Task: estimate the HSE result for the Mo–Si complex (Mo_In–Si_In) in cubic In2O3 (charge +2, spin 1, on the In site with 6 O at a mean 2.19 Å and the In site with 6 O at a mean 2.19 Å, about C1 symmetry, nucleus: In with 6 O at 2.16 to 2.33 Å, 3.41 Å from the atom with the most spin).
Answer: ¹¹⁵In nuclear quadrupole coupling constant 180 MHz, η_Q 0.42, spin density integrated over the atom's Voronoi cell 0.007 electrons, l = 0 projected spin population in the atom's PAW sphere 0.006 electrons, net p-electron spin within the atom's projector augmented-wave sphere 0.002 electrons and atomic d spin population ρ_d (PAW sphere) 0.001 electrons